LiAg2ScF6 (P21/c) by r2SCAN => electron effective mass m* 0.54 mₑ
VP2H8Br6 (I4/m) by r2SCAN+rVV10 => shortest P–H bond length 1.40 Å, shortest V–Br bond length 2.41 Å
IrAsO4 (I41md) by r2SCAN => imaginary part of the interband dielectric function at 3 eV 3.9, imaginary part of the interband dielectric function at 5 eV 2.0
BaCo4Sb2O12 (I4/m) by r2SCAN+U => electric field gradient V_zz at Ba 15.9 ×10²¹ V/m², Ba-site field-gradient asymmetry parameter 0.00, Ba NQCC (absolute value) 90.7 MHz, max. NQR freq. (Ba) 45.3 MHz, electric field gradient V_zz at Co 2.15 ×10²¹ V/m², Co-site field-gradient asymmetry parameter 0.92